Calculated properties

RPBE gives a single Ru adatom on Ta(110) with W in a quarter of its top layer (remark: the same calculation in r2SCAN+rVV10 missed its lab check on metal adatoms; the added element's arrangement is assumed) an adatom adsorption energy, E_ads = E(slab+atom) − E(slab) − E(atom) of -6.474 eV.

r2SCAN gives an ordered alloy formed by replacing 1 out of every 16 Si atoms with Ti in silicon (Fd-3m, No. 227) (cell formula Si15Ti, SG F-43m, charge 0, shear plane (111), shear direction [11-2], other σij = 0) (remark: the structure may change to another form before the highest stress) a relative change in shear-plane spacing at 28% shear strain of -1.9 %.